According to SG4, L10 PtHg(110) surface (slab thickness = 8.4 Å) (remark: doubtful) has a work function φ of 4.7 eV.
According to DFT (r2SCAN), ScMoCr4 [F-43m, No. 216] has a lattice constant a of 6.889 Å.
At the DFT (r2SCAN) level, lead incorporated on the indium sublattice in InAu5Sb2 [P21/m, No. 11] (1 out of 4) shows a ΔE_sub of 0.1 eV.
At the vdW-DF3-opt2 level, RhPt3Pd3 [R-3, No. 148] shows a N(E) within ~0.4 eV of EF of 1.628 states/eV per atom.
At the MGGAC level, germanium incorporated on the arsenic sublattice (site 1 of 2) in Be2Si2PAs3 [C2, No. 5] (doped with 6.67% germanium) shows a theoretical largest gap near EF of 1.402 eV and a theoretical gap between the highest occupied and lowest unoccupied levels of 0.000 eV.
According to DFT (r2SCAN), MgHOF [Pnma, No. 62] has a theoretical largest gap near EF of 5.742 eV and a theoretical gap between the highest occupied and lowest unoccupied levels of 5.742 eV.
According to PET-OMat-S (machine-learned potential), Br substituting for Cl in a sheet of LiO2Cl (1 in 8) has a ΔE_sub of 0.3 eV.
At the DFT (r2SCAN) level, a neutral aluminum-on-iodine antisite defect (next to 5 La) in La3Al2I2 [P-1, No. 2] (28-atom supercell) shows a N(E) within ~0.4 eV of EF of 0.682 states/eV per atom.
According to WC, a neutral Ar interstitial in NaSrCuF6 [P312] (27-atom cell, from the pure elements) (remark: doubtful: it includes the strain energy of another functional's geometry) has an energy of formation of 1.3 eV.
According to DFT (r2SCAN), Ga2Al3As2Sb3(11-20) surface [R3m, No. 160] (slab thickness = 8.4 Å) has a mean distance to the closest neighbouring atom of 2.541 Å, a distance between the top and bottom atomic planes of the slab of 7.228 Å and a closest atom–atom distance of 2.417 Å.
According to rVV10, a neutral S-on-Pb antisite in PbN2S2 [P212121] (40-atom cell) has a theoretical largest gap near EF of 0.510 eV and a theoretical gap between the highest occupied and lowest unoccupied levels of 0.510 eV.
According to DFT (r2SCAN), Ag2CdI4 [I-42m] has an average volume per atom of 39 A^3/atom.
At the DFT (PBEsol) level, MgLa2MnO6(11-20) surface [R-3, No. 148] (slab thickness = 11.0 Å) shows a theoretical E_gap of 1.3 eV.
According to hybrid DFT (HSE06), Ta2Pt(101) surface [I4/mcm, No. 140] (slab thickness = 12.0 Å) (remark: doubtful: it includes the strain energy of another functional's geometry) has a surface energy σ of 2.8 J m⁻².
At the DFT (r2SCAN) level, Fe3Al4 [C2/m, No. 12] shows a N(E) within ~0.4 eV of EF of 0.400 states/eV per atom, a near-EF spin polarization of -29.37 % and a maximum site-projected spin moment of 2.275 μ_B.
At the MACE-MPA-0 (machine-learned potential) level, the (100) surface of CaBiS2Cl [C2/m] (13.2 Å film) shows a surface energy σ of 0.3 J m⁻².
According to r²SCAN+SOC, SrPd2As2P2 [Immm, No. 71] has an average volume per atom of 21 A^3/atom.
At the DFT (PBEsol) level, scandium incorporated on the zirconium sublattice in ZrRhGa [P-62m, No. 189] (doped with 5.56% scandium) (remark: doubtful: the cells may differ in a second way, such as a distortion that only some of them made, so their differences needn't come from the stated change) shows a N(E) within ~0.4 eV of EF of 0.549 states/eV per atom.
According to PET-OMat-S+D3(BJ) (machine-learned potential), Y4N2STe2 [C2/m, No. 12] has a ΔHf of -1.8 eV/atom.
At the BLYP level, the (110) surface of WRhPt [Imm2] (8.9 Å film) shows a work function φ of 4.5 eV.
According to BEEF-vdW, MgMnBi2S4Cl2 [C2/m, No. 12] (remark: not the ground state) has a maximum site-projected spin moment of 4.335 μ_B.
At the DFT (PBEsol) level, a neutral lithium-on-silicon antisite defect in NaLiSiH6 [P312, No. 149] (72-atom supercell) (remark: doubtful: the moment doesn't fit the electron count, so bands are partly filled on this k-mesh) shows a net spin magnetisation per cell of 0.778 μ_B and a maximum site-projected spin moment of 0.079 μ_B.
At the DFT (PBEsol) level, zinc incorporated on the gold sublattice in Pd2NiAu [P4/mmm, No. 123] (1 out of 8) shows a ΔE_sub of -0.9 eV.
According to DFT (PBEsol), a thin (100)-oriented layer of MgScZr (~8 Å thick, outermost Mg replaced by Cd) has a work function φ of 3.4 eV.
According to vdW-DF-cx, calcium incorporated on the strontium sublattice (3-fold site) in Sr2ZnAsBi [P-1, No. 2] (1 out of 12) (remark: doubtful: it includes the strain energy of another functional's geometry) has a ΔE_sub of 0.2 eV.
At the DFT (PBEsol) level, the (11-20) surface of BaCaAs2 [P-6m2] (11.8 Å film) shows a surface energy σ of 0.8 J m⁻².
At the DFT (r2SCAN) level, the (101) surface of Sc5Pd4Al [P4/mmm] (9.7 Å film) shows a N(E) within ~0.2 eV of EF of 0.727 states/eV per atom.
According to DFT (r2SCAN), antimony incorporated on the sulfur sublattice (next to 2 Ac, 1 La and 3 Rb) in Rb2AcLaS4 [P2/m, No. 10] (1 out of 16) (remark: doubtful) has a maximum site-projected spin moment of 0.543 μ_B.
At the r²SCAN+D3(BJ) level, Ga6S6Te2Se [C2/m, No. 12] shows a N(E) within ~0.4 eV of EF of 0.224 states/eV per atom.
At the HISS level, ZrPdIn2(110) surface [P4/mmm, No. 123] (slab thickness = 6.8 Å) shows a theoretical E_gap of 0.0 eV.
According to HSE06+D3, As2OS2 [P1] has an average volume per atom of 22 A^3/atom.
At the r²SCAN+SOC level, the neutral germanium vacancy (next to 6 Hf and 3 Ti) in HfTiGe [P31m, No. 157] (27-atom cell, chemical potentials of the pure elements) shows an energy of formation of 4.4 eV.